Simulation summary

Formula & System & Method & Remark & Result \\
\hline
a free-standing (110) film of 8 cation layers cut from polar orthorhombic (Pca21) ZrO2 & polar axis c, with 1 × (O replaced by 2 F) on each face per 37 Å² cell & r2SCAN+rVV10 & not checked against measurements & cation Bader charge averaged over cation layer 1 on both sides (layer 1 = outermost) 2.68 e; cation Bader charge averaged over cation layer 2 on both sides (layer 1 = outermost) 2.68 e; cation Bader charge averaged over cation layer 3 on both sides (layer 1 = outermost) 2.68 e; cation Bader charge averaged over cation layer 4 on both sides (layer 1 = outermost) 2.68 e \\
substrate-free HfO$_{2}$ film 8 cation layers thick, cut parallel to the (011) plane of the monoclinic P21/c crystal & 3 HF(ads) per side per cell, cell area 37 Å² & r2SCAN+rVV10 & not checked against measurements & cation Bader charge averaged over cation layer 1 on both sides (layer 1 = outermost) 2.71 e; cation Bader charge averaged over cation layer 2 on both sides (layer 1 = outermost) 2.66 e; cation Bader charge averaged over cation layer 3 on both sides (layer 1 = outermost) 2.65 e; cation Bader charge averaged over cation layer 4 on both sides (layer 1 = outermost) 2.65 e \\
substrate-free Hf$_{0.5}$Zr$_{0.5}$O$_{2}$ film 6 cation layers thick, cut parallel to the (010) plane of the monoclinic P21/c crystal & layered Hf/Zr ordering, 2 adsorbed HCl per face, 27 Å² surface cell & r2SCAN+rVV10 & not checked against measurements & cation Bader charge averaged over cation layer 1 on both sides (layer 1 = outermost) 2.62 e; cation Bader charge averaged over cation layer 2 on both sides (layer 1 = outermost) 2.66 e; cation Bader charge averaged over cation layer 3 on both sides (layer 1 = outermost) 2.66 e \\